hexagonal CrSi<sub>2</sub>; TASK; calculated direct–fundamental bandgap difference (TASK) 0.24 eV
HfOS in P2<sub>1</sub>3, cubic; TASK; calculated direct–fundamental bandgap difference (TASK) 0.74 eV